Calculated properties

Formula  Space group  Method  Remark  Result  lab value
Ba2TcH7  Cm  PET-OMat-S+D3(BJ) (machine-learned potential)  -  mean atomic volume 13.9 Å³/atom  -
Sc₂InYN₄ (scandium indium yttrium nitride)  Cmmm  TM  -  mean atomic volume 12.6 Å³/atom  -
Cs₄Ca₄SbPAs₂  I4mm  GGA-PBEsol  doubtful  direction-averaged hole mass m_h (harmonic mean) 1.120 m0  -
MoGeSi  P4/mmm  r²SCAN  -  ΔE_f -0.26 eV/atom  -
NbW₂Mo₂C₅ (niobium tungsten molybdenum carbide)  P3m1  MACE-MPA-0 (machine-learned potential)  -  ΔE_f -0.12 eV/atom  -
ScIn₃O₆ (scandium indium oxide)  Pmn2₁  HSE  doubtful: it includes the strain energy of another functional's geometry  ΔE_f -1.93 eV/atom  -
KAg₃Se₂ (potassium silver selenide)  P3̄m1  r²SCAN  -  ΔE_f -0.48 eV/atom  -
MoO₃ (molybdenum oxide)  Cc  HISS  -  calculated VBM–CBM gap 4.27 eV  MoO3 (Pnma): band gap 2.9 eV (crystalline)